{"formula": "GeSi6C7", "sg": "R3m", "xc": "DFT-PBEsol", "static dielectric constant ε0": 10.7}
{"formula": "KBiSe2", "sg": "R3m", "case": "3 GPa", "xc": "DFT-PBEsol", "static dielectric constant ε0": 25.4}